Computed values

F-terminated α-cristobalite SiO2(101) (4.9 F nm⁻²), etch step (*O)SiF3 + ClF3(g) → *OClF2 + SiF4(g) (ClF3 breaking the last Si-O back bond; once the site has reacted with 2 HF), 1.63 nm² supercell by r2SCAN+rVV10 (remark: other bonds change too; the saddle may be that of another motion) => zero-point vibrational energy (ZPVE) correction to the barrier height from the adsorbed state 0.01 eV, change in zero-point energy from the separated reactants to the transition state 0.03 eV
amorphous In-Ga-Zn-O (In:Ga:Zn = 4:1:1), O atom (bonded to 4 In; 3.04 Å from the defect) at an O vacancy (charge 0; the missing O was bonded to 4 In; nearest metals In at 1.8 Å, In at 2.1 Å, In at 2.2 Å, In at 2.8 Å and In at 3.5 Å) by r2SCAN meta-GGA (remark: such values missed their lab check; a learned potential made the glass; includes a lasting rearrangement of the glass) => ¹⁷O quadrupole coupling C_Q (eQV_zz/h) 1.93 MHz, ηQ 0.70
oxygen-vacancy–hydrogen complex near the interface of m-HfO2(001) grown on a-SiO2, 2.0 Å into the a-SiO2 from interface 1 by r2SCAN meta-GGA (remark: one site in one model; a nearby site is lower; a lower state of another sort isn't counted; includes a wider rearrangement of the stack; not checked against measurements) => binding energy (positive if bound) relative to interstitial H 3.2 Å into the amorphous SiO2 (Fermi level at the CBM of monoclinic HfO2) 1.58 eV
indium gallium oxide (amorphous, 3 In per 1 Ga), O atom (bonded to 3 In and 1 Ga at 1.93 to 2.24 Å), pristine, quenched model 5 by HSE06 on r2SCAN geometries (remark: such values missed their lab check; a learned potential made the glass) => ¹⁷O quadrupole coupling C_Q (eQV_zz/h) 2.52 MHz
ZrN (Fm-3m, No. 225), vacancy-mediated antimony diffusion, substituting for N, as a complex with a vacant N site by RPBE on r2SCAN geometries (remark: not checked against measurements) => solute–vacancy binding enthalpy at 0 K (positive when the pair is bound) 0.17 eV
Y-doped cubic SrTiO3 (Pm-3m) with 6.25% of the Sr sites substituted (1.0×10²¹ cm⁻³), regularly spaced neutral dopants, constrained to the pristine r2SCAN cell, no SO coupling by TASK on r2SCAN geometries (remark: the same calculation in HSE06 missed its lab check; forms that distort the whole host were lower) => calculated ΔEg on doping (host-like band edges) 0.118 eV
diamond-cubic Ge (Fd-3m, No. 227), nearest-neighbor N_Ge–Sn_Ge pair, total spin moment of 0 μB in the +1 charge state and 1 μB in the 0 charge state by HISS (remark: such values missed their lab check) => energy released on relaxing charge state +1 from the equilibrium geometry of charge state 0 to its own 0.04 eV, SHR in charge state +1, from the geometry of charge state 0 1.9, ħΩ (charge +1, +1/0 configuration coordinate) 19 meV, energy released on relaxing charge state 0 from the equilibrium geometry of charge state +1 to its own 0.03 eV, SHR in charge state 0, from the geometry of charge state +1 1.8, ħΩ (charge 0, +1/0 configuration coordinate) 19 meV
wurtzite GaN, Li_Ga, neutral defect with 2 unpaired electrons, directionally averaged by HSE06 (partly with r2SCAN force constants) + T-matrix and Boltzmann transport (remark: the same calculation in r2SCAN missed its lab check; leaves out scattering by the defect's spin or reorientation; the change in the bonds probably reaches beyond the atoms calculated; rough, as it's largely extrapolated to long waves; from a small supercell, whose images affect the defect strongly; rough, as its distortion may be an artifact of one k-point) => lattice thermal conductivity (LTC) with 1 × 10^21 defects/cm^3 at room temperature 27.6 W/mK
Cu (Fm-3m, No. 225), Rh_Cu-N_i pair, 108-site supercell, pair separation 1.93 Å, 4 common host neighbors, N coordinated by 5 Cu by r2SCAN meta-GGA (remark: not checked against measurements) => pair binding energy (positive when binding is favorable) 0.118 eV
cluster of 3 Sb atoms on the bare InP(110) surface, unreacted with the surface by DFT (PBEsol) (remark: the same calculation in r2SCAN+rVV10 missed its lab check) => E(heaped or upright) − E(flat-lying) 0.62 eV
hexagonal La2O3, C_O, M_tot = 1 μ_B at q = +3, M_tot = 2 μ_B at q = +2, metastable state at q = +2 by r2SCAN meta-GGA (remark: one charge is never the lowest (negative U); this method missed its lab check) => (3+/2+) triple donor level above the valence band 3.31 eV, (3+/2+) triple donor level below the conduction band 0.92 eV
gas-phase reaction In(CH3)Cl2 + HCl → InCl3 + CH4 by ωB97M-V//ωB97X-D3(BJ) => enthalpy of reaction at 298 K -101.2 kJ/mol, Gibbs free energy of reaction at 100 °C and 1 bar -92.9 kJ/mol, Gibbs free energy of reaction at 200 °C and 1 bar -90.7 kJ/mol, Gibbs free energy of reaction at 300 °C and 1 bar -88.4 kJ/mol, Gibbs free energy of reaction at 400 °C and 1 bar -85.9 kJ/mol